According to HSE06-D3(BJ)//r2SCAN+rVV10, the reaction Y-O-H* + Ti(OMe)4 → Y-O-Ti(OMe)3* + MeOH (next cycle's ligand exchange; following O-H* + YCp3 → O-Y(C5H5)2* + CpH and then O-Y(C5H5)2* + H2O → O-Y(C5H5)(OH)* + CpH and then O-Y(C5H5)(OH)* + H2O → O-Y(OH)2* + CpH; the grafted Y is bonded to three O and one OH of the surface) on OH-terminated α-cristobalite SiO2(101) with 4.9 OH nm⁻² as single silanols (lateral cell size 1.63 nm²) (remark: not checked against measurements; a surface group had already gained or lost an atom, unlike in the equation; the reference surface relaxed to a lower form; the starting fragment isn't quite the equation's) has an adsorption energy prior to reaction (negative values indicate binding) of -2.22 eV, a net energy change from isolated reactants to isolated products of -1.08 eV, a reaction energy from separated reactants to separated products at the most favorable site found of -1.16 eV, a reaction energy from isolated reactants to adsorbed products (before desorption) of -1.55 eV and a desorption energy of the gas-phase product of 0.47 eV.